{"compound": "polar o-Hf₀.₅Zr₀.₅O₂ with 6.25% of the cations replaced by Lu and 1.56% of the O sites left vacant as compensation", "system": "relaxed lattice parameters and positions (zero stress), one Hf₁₅Zr₁₅Lu₂O₆₃ SQS, no configurational averaging", "method": "DFT-LDA", "remark": "not checked against measurements", "direction-averaged optical permittivity": 5.25}
{"compound": "tetragonal Hf₀.₅Zr₀.₅O₂:Ti (P42/nmc, Ti at 12.5% of cations)", "system": "relaxed lattice parameters and positions (zero stress), one Hf₁₄Zr₁₄Ti₄O₆₄ SQS, no configurational averaging", "method": "HSE06 hybrid DFT", "remark": "not checked against measurements; the tetragonal cell is distorted, and is tetragonal only on average", "direction-averaged optical permittivity": 4.66}
{"compound": "tetragonal P42/nmc phase of ZrO₂ with Al (6.25% of cation sites) and Ge (3.12% of cation sites), charge-balanced by vacancies on 1.56% of the O sublattice", "system": "relaxed lattice parameters and positions (zero stress), one Zr₂₉Al₂GeO₆₃ SQS, no configurational averaging", "method": "DFT (PBEsol)", "remark": "not checked against measurements; the tetragonal cell is distorted, and is tetragonal only on average", "direction-averaged optical permittivity": 5.37}
{"compound": "monoclinic (P21/c) ZrO2 with Sc on 3.12% of the cation sites and Nb on 3.12% of the cation sites", "system": "stress-free, one quasi-random Zr30ScNbO64 cell", "method": "DFT-LDA", "remark": "not checked against measurements", "direction-averaged optical permittivity": 5.35}
{"compound": "O-deficient, Ba-doped monoclinic Hf₀.₅Zr₀.₅O₂ (P21/c), 6.25% of cation sites holding Ba and 3.12% of O sites empty for charge neutrality", "system": "relaxed lattice parameters and positions (zero stress), one Hf₁₅Zr₁₅Ba₂O₆₂ SQS, no configurational averaging", "method": "r²SCAN+rVV10", "remark": "not checked against measurements", "direction-averaged optical permittivity": 4.71}
{"compound": "La,Ce-codoped m-ZrO₂ (P21/c), 12.5% La and 6.25% Ce per cation site, compensating V_O on 3.12% of O sites", "system": "relaxed lattice parameters and positions (zero stress), one Zr₂₆La₄Ce₂O₆₂ SQS, no configurational averaging", "method": "DFT-LDA", "remark": "not checked against measurements", "direction-averaged optical permittivity": 5.33}
{"compound": "monoclinic (P21/c) HfO2 with Nb on 12.5% of the cation sites and N on 6.25% of the anion sites", "system": "stress-free, one quasi-random Hf28Nb4O60N4 cell", "method": "DFT (PBEsol)", "remark": "not checked against measurements", "direction-averaged optical permittivity": 5.47}
{"compound": "Si:HfO₂, tetragonal P42/nmc, 3.12% cation-site substitution with 1.56% O-site vacancies that are not charge-compensated", "system": "relaxed lattice parameters and positions (zero stress), one Hf₃₁SiO₆₃ SQS, no configurational averaging", "method": "HSE06 hybrid DFT", "remark": "not checked against measurements; the tetragonal cell is distorted, and is tetragonal only on average; the cell is held, and may deform if free", "direction-averaged optical permittivity": 4.51}